Q: What does r²SCAN-D4//ωB97X-D3(BJ) give for PtH(CH3)(CO)2 + H2 → PtH2(CO)2 + CH4 (gas-phase protonolysis) (remark: the same calculation in ωB97M-V missed its lab check on transition metals' reaction enthalpies)?
A: The Δ_rH(298 K) is -63.1 kJ mol⁻¹.

Q: What does HSE06 give for the W_Hf–Al_Zr center in ordered Hf0.5Zr0.5O2 in Pc, no. 7 (polar orthorhombic phase, Hf and Zr in alternate (001) planes, charge -3, spin 1, about C1 symmetry, nucleus: O with 1 Hf at 2.03 Å, 1 Zr at 2.08 Å and 1 W at 2.10 Å, 2.1 Å from the atom with the most spin) (remark: the sign means little, as η is near 1)?
A: The C_Q(¹⁷O) is -2.46 MHz and the nuclear quadrupole coupling asymmetry η is 1.

Task: estimate the optB88-vdW//rev-vdW-DF2 result for AlH3I adsorbed on the Al/Cu-terminated (001) surface of η2-CuAl, indexed with b < c < a (remark: the same calculation in rev-vdW-DF2 missed its lab check).
Answer: formation energy w.r.t. Al(s) + HI(g) + H2(g) -2.95 eV

Q: What does DD-PBE0 on HSE06 geometries give for the Zn_Al–S_N center in AlN (charge +1, spin 1/2, about Cs symmetry, nucleus: Al with 4 N at 1.87 to 1.91 Å, 1.91 Å from the atom with the most spin, mean of 2 alike) (remark: the isotropic part lacks core polarization)?
A: The isotropic hyperfine parameter a for ²⁷Al is -24.5 MHz and the b(²⁷Al) = (A_∥ − A_iso)/2 is 1.14 MHz.